Computed values

PBEsol run on AuGeLi2 (No. 216) finished: D(E) averaged from about 0.2 eV below to about 0.2 eV above EF = 0.256 states/eV per atom, ⟨vF⟩ = 9.759 10⁵ m/s, modulus of rigidity (Hill average) = 35.81 GPa, E_VRH = 92.17 GPa, single-crystal elastic constant C11 = 90.33 GPa, single-crystal elastic constant C12 = 62.90 GPa
optB88-vdW run on CsCl-type ruthenium monosilicide finished: volume = 12.9 Å^3/atom